- InNb4C2P (P-6m2): DFT (PBEsol) shear modulus (VRH average) 114.6 GPa, VRH-averaged elastic modulus E 287.1 GPa, C11 325.8 GPa, C12 87.24 GPa, C13 151.3 GPa, C33 311.8 GPa
- ordered Ba1.5Sr0.5N2Br (P1): PET-OMat-S (machine-learned potential) shear modulus (VRH average) 18.37 GPa, VRH-averaged elastic modulus E 46.68 GPa, Hill-averaged Poisson ratio 0.270, longitudinal sound velocity vl (polycrystalline) 3.499 km/s, aggregate shear-wave velocity VS 1.963 km/s, Debye temperature from elastic constants 222.7 K
- BaCaNi2Si2 (P4mm): MACE-MPA-0 (machine-learned potential) shear modulus (VRH average) 23.62 GPa, VRH-averaged elastic modulus E 57.65 GPa, C11 106.3 GPa, C12 5.14 GPa, C13 21.57 GPa, C33 33.97 GPa
- Al2Ga4InAs7 (R3m): PET-OMat-S (machine-learned potential) shear modulus (VRH average) 35.74 GPa, VRH-averaged elastic modulus E 89.25 GPa, C11 112.2 GPa, C12 34.91 GPa, C13 28.71 GPa, C33 123.3 GPa
- Zn5MgS3Te3 (P3m1): PET-OMAD-S (machine-learned potential) shear modulus (VRH average) 23.30 GPa, VRH-averaged elastic modulus E 61.28 GPa, C11 87.20 GPa, C12 40.60 GPa, C13 32.93 GPa, C33 110.4 GPa
- ordered Cd0.8Hg0.2Te (I-4m2): Stillinger-Weber (force field) shear modulus (VRH average) 18.74 GPa, VRH-averaged elastic modulus E 49.02 GPa, C11 69.75 GPa, C12 25.09 GPa, C13 32.87 GPa, C33 61.87 GPa
- Fe3V (Pm-3m): SevenNet-0 (machine-learned potential) shear modulus (VRH average) 54.04 GPa, VRH-averaged elastic modulus E 146.0 GPa, C11 184.4 GPa, C12 152.6 GPa, C44 114.8 GPa, Hill-averaged Poisson ratio 0.351
- Al3NiNb2 (P63/mmc): PET-OMat-S (machine-learned potential) shear modulus (VRH average) 107.5 GPa, VRH-averaged elastic modulus E 260.9 GPa, C11 293.0 GPa, C12 61.97 GPa, C13 91.50 GPa, C33 290.3 GPa
- SnGeTiO6 (P312): rigid-ion Morse (force field) shear modulus (VRH average) 128.5 GPa, VRH-averaged elastic modulus E 323.6 GPa, C11 421.4 GPa, C12 153.4 GPa, C13 137.6 GPa, C33 331.7 GPa
- InRh3CaGe (P-6m2): DFT (PBEsol) shear modulus (VRH average) 51.69 GPa, VRH-averaged elastic modulus E 137.1 GPa, C11 164.0 GPa, C12 87.49 GPa, C13 115.0 GPa, C33 273.1 GPa
- Ag4C2S5O (P1): DFT (PBEsol) shear modulus (VRH average) 8.97 GPa, VRH-averaged elastic modulus E 24.19 GPa, maximum zone-centre vibrational frequency of the computational cell 1493 cm-1, Hill-averaged Poisson ratio 0.349, longitudinal sound velocity vl (polycrystalline) 2.932 km/s, aggregate shear-wave velocity VS 1.413 km/s
- IrTaV2 (P42/mmc): PET-MAD-S 1.6 (machine-learned potential) shear modulus (VRH average) 101.1 GPa, VRH-averaged elastic modulus E 263.4 GPa, C11 407.7 GPa, C12 143.9 GPa, C13 130.3 GPa, C33 379.5 GPa